crystal	space group	system	functional	magnetization M [Bohr magnetons per atom]
AgNi2GaF8	Cmmm	(010) surface, 10.1 Å film	GGA-PBEsol	0.33